crystal	space group	system	method	remark	result
gas-phase WS$_{2}$ fragmenting into WS and atomic sulfur	-	-	ωB97M-V//ωB97X-D3(BJ)	not checked against measurements; a ground state's spin is unsure	0 K bond dissociation energy 5.00 eV
aqueous cleavage of the Ti-N bond of Ti(NH2)3-NHTi(NH2)3 (a cluster model of a nitrogen-rich nitride of Ti) by H3PO4	-	with 3 extra explicit water molecules and 1 M etchant, route where the new group first attaches to the metal	LC-ωPBE-D3(BJ)/SMD//B3LYP-D4	this method missed its lab check; no saddle was found, so a constrained structure stands in for it; includes the metal's uptake of water; the metal may hold too few waters; forms with a further bridge, which can be much lower, were left out	ΔG of TS2 vs. separated reactants (Ti–N cleavage, 25 °C) -431.7 kJ/mol
bcc Ta(110) / Al-terminated θ-CuAl2(110) junction	-	bottom-up sequence, lattice matching 10:4 (surface cells), largest strain 1.4%, in-plane rotation of close-packed rows 3° per successive crystal	RPBE	the same calculation in r2SCAN missed its lab check; an idealized interface; a lower structure may exist	W$_{adh}$, CuAl$_{2}$ on Ta 2.59 J/m²
(La, Al) co-substituted perovskite SrTiO$_{3}$ (1 La on Sr sites and 1 Al on Ti sites per 4 formula units)	-	most stable of the configurations tested, unstressed, P2 space group	r2SCAN+rVV10	not checked against measurements	ECoN(La) 11.0; maximum deviation of lanthanum from its ideal crystallographic position 0.09 Å; mean Ti–X distance (X = bonded atom) 1.948 Å; shortest bond distance involving titanium 1.926 Å; ECoN(Ti) 6; maximum deviation of titanium from its ideal crystallographic position 0.03 Å
amorphous InGaZnO$_{4}$ generated with a cooling rate of 270 K/ps	-	In atom (neighbours O at 2.07, 2.12, 2.14 and 2.16 Å; nearest metal Zn at 2.96 Å; 2.42 Å from the defect) at an O vacancy (charge +1; the missing O was bonded to 1 In, 1 Ga and 2 Zn; nearest metals Ga at 1.7 Å, In at 2.4 Å, Zn at 2.4 Å, Zn at 2.9 Å and Zn at 3.4 Å)	r²SCAN	a learned potential made the glass; the structure isn't a minimum in HSE06; this form is never the stable one in HSE06	l = 0 component of the spin population in the atom's PAW augmentation sphere 0.010 electrons; p-electron spin moment of the atom within its PAW sphere 0.012 electrons; l = 2 spin population in the atom's PAW augmentation sphere 0.007 electrons
pair of neutral Kr and Sn atoms in vacuum	-	lowest state identified, spin-unrestricted SCF	scalar-relativistic r2SCAN	-	⟨S²⟩(R = 2.2 Å) 2.01; ⟨S²⟩(R = 2.4 Å) 2.01; ⟨S²⟩(R = 2.6 Å) 2.01; ⟨S²⟩(R = 2.8 Å) 2.01; ⟨S²⟩(R = 3 Å) 2.01; ⟨S²⟩(R = 3.25 Å) 2.01
the gas-phase dissociative ionization e⁻ + RhOI → RhI + O⁺ + 2 e⁻	-	-	r2SCAN-D4//ωB97X-D3(BJ)	not checked against measurements	thermodynamic threshold energy at 0 K 17.94 eV
the product complex of the gas-phase ligand exchange TaBr5 + Zn(C2H5)2 → Ta(C2H5)Br4 + Zn(C2H5)Br	-	singlet	ωB97M-V//ωB97X-D3(BJ)	not checked against measurements	H(298 K) − ΣH(free reactants, 298 K) -123.1 kJ/mol
gas-phase dissociation C2HF3⁺ → CHF=CF + F⁺	-	parent molecule: trifluoroethylene	ωB97M-V//ωB97X-D3(BJ)	not checked against measurements	D(0 K) 13.15 eV
CuAl2	I4/mcm	C trapped at a vacancy of Al, C next to 4 Al, including the vacancy's formation, C taken from CH4 with release of H2, removed Al referred to the pure element	r²SCAN	not checked against measurements	solution energy without ZPE correction 3.57 eV; zero-point-corrected energy of solution ΔE$_{sol}$ 3.01 eV
gas-phase reaction B(NMe2) → B + NMe2	-	-	a collision-limit estimate on CCSD(T)//PBE0-D3(BJ)	not checked against measurements	log10 of an upper bound on the high-pressure rate constant in s⁻¹ at 200 °C -37.2; log10 of an upper bound on the high-pressure rate constant in s⁻¹ at 300 °C -27.7; log10 of an upper bound on the high-pressure rate constant in s⁻¹ at 400 °C -21.0
the gas-phase ligand exchange MoO2I2 + Zn(C2H5)2 → MoO2(C2H5)I + Zn(C2H5)I	-	-	transition-state theory with Eckart tunneling on r2SCAN-D4//ωB97X-D3(BJ)	not checked against measurements	log10 of the bimolecular rate constant in cm³/(molecule·s) at 100 °C (high-pressure limit) -16.5; log10 of the bimolecular rate constant in cm³/(molecule·s) at 200 °C (high-pressure limit) -16.5; log10 of the bimolecular rate constant in cm³/(molecule·s) at 300 °C (high-pressure limit) -16.5; log10 of the bimolecular rate constant in cm³/(molecule·s) at 400 °C (high-pressure limit) -16.4